First-principles data

Ti4N2PSb (space group P-6m2), O substituting for P, 1 in 4 by DFT (LDA) (remark: doubtful: it includes the strain energy of another functional's geometry) => energy of substitution -2.14 eV
TaNi9Si2 (space group P4/mmm) by DFT (r2SCAN) => mean density of states in a window of roughly ±0.4 eV centred on EF 0.448 states/eV per atom
ScSb3Se4Te2 (space group Pm), two-dimensional (2D) nanosheet, number of layers: 1 by rVV10 => ΔEf -0.48 eV/atom
Ba5SnS6 (space group C2/m) by PET-OMat-S (machine-learned potential) => G_VRH 23.96 GPa, VRH-averaged elastic modulus E 60.20 GPa, polycrystalline Poisson's ratio ν (Hill average) 0.256, longitudinal wave speed cL in a polycrystal 4.132 km s⁻¹, S-wave velocity of the polycrystalline material 2.366 km s⁻¹, Debye temperature (elastic) 245.9 K